Simulation summary

| Compound | Symmetry | System | Theory | Remark | Ballistic conductance per width (Fermi level shifted by -0.2 eV) [G₀/nm] | Ballistic conductance per width (Fermi level shifted by -0.1 eV) [G₀/nm] | Ballistic conductance per width (Fermi level shifted by +0.1 eV) [G₀/nm] | Ballistic conductance per width (Fermi level shifted by +0.2 eV) [G₀/nm] |
|---|---|---|---|---|---|---|---|---|
| Ni2Si (dinickel silicide) | Pnma, orthorhombic | unsupported (010) film with a thickness of 0.37 nm, made, at 300 K, for charge transport in the [001] direction in a slab of 2 atomic planes | DFT-r2SCAN | not checked against measurements | 5.12 | 4.86 | 5.11 | 4.32 |